Calculated properties

* P substituting for Rh at the Σ3 (111)[11̄0] symmetric tilt grain boundary in RhAl with the CsCl structure, A = 0.61 nm² per solute: DFT (PBEsol) (remark: not checked against measurements; the solute relaxes over 1 Å off that site) segregation energy at the most stable site, relative to a substitutional site in bulk RhAl (negative = favorable segregation) -2.09 eV